dielectric-dependent range-separated hybrid r2SCAN run on Au-adatom defect on free-standing monolayer SnS in the puckered phase finished: maximum stable charge state = 1 e, minimum stable charge state = -1 e
ωB97M-V/SMD//B3LYP-D4 run on second intermediate in the aqueous cleavage of the Si-O bond of Si(NH2)2(OH)-OSiH3 (a cluster model of silicon oxynitride) by acid hydrolysis with H3O⁺, 3 further explicit waters, etchant at 1 mol/L, associative path; at this point: adduct finished: Si-O WBO (bond to leaving group) = 0.67, q_IAO(central Si) = 1.82 e, q_IAO(leaving O) = -1.02 e
transition-state theory on ωB97M-V//r2SCAN+rVV10 run on a-SiO₂ with a surface OH coverage of 4.1 per nm², reaction O-[C3H9Si]* + MoO2Cl2 → O-MoO2Cl* + [C3H9Si]Cl at a full inhibitor layer of hexamethyldisilazane (bound by SiMe3(NHSiMe3) + H* → SiC3H9* + SiC3H11N; 2.8 per nm²), less one molecule per cell,, surface cell area 1.45 nm², p = 10 Pa (remark: not checked against measurements; one patch of a glass that a learned potential made; the slab has a lower form; with estimated vibrations) finished: log10 of the rate constant from the adsorbed state in s⁻¹ at 400 °C = 2.6
r2SCAN+rVV10 run on pristine Mo(110), Mo(CO)6 adsorbed on a full inhibitor layer of 1,3-dimethylimidazol-2-ylidene (bound by IMe → C5H7N2* + ½ H2; 2.6 per nm²), less one molecule per cell,, 1.54 nm² supercell finished: shortest adsorbate–surface O–Mo distance (O of the adsorbate, Mo of the surface) = 2.24 angstrom, h(Mo) of the precursor above the uppermost heavy atom of the unperturbed layer = 1.9 angstrom, total Bader charge of the adsorbed molecule = -0.33 e
optB88-vdW//rev-vdW-DF2 run on CHNH2 adsorbed on Co/Si-terminated CoSi2(110) (remark: the same calculation in rev-vdW-DF2 missed its lab check) finished: formation energy taking CH₄(g), NH₃(g) and H₂(g) as reference states = 0.78 eV
PBE0-D3(BJ)//ωB97X-D3(BJ) run on HfCl₃⁺ + NCO⁻ channel in the electron-impact ion-pair dissociation of gas-phase HfCl₃(NCO) (remark: not checked against measurements) finished: minimum energy thermochemically required for the reaction at 0 K = 9.74 eV
ωB97M-V//ωB97X-D3(BJ) run on the gas-phase dissociation TeHMe⁺ → TeMe + H⁺ (remark: not checked against measurements) finished: ΔE_diss(0 K) = 7.77 eV
ωB97M-V//ωB97X-D3(BJ) run on gas-phase dissociative ionization e⁻ + CH2CHO → CH2=C=O⁺ + H + 2 e⁻, parent molecule: vinoxy radical (remark: not checked against measurements) finished: minimum energy thermochemically required for the reaction at 0 K = 11.03 eV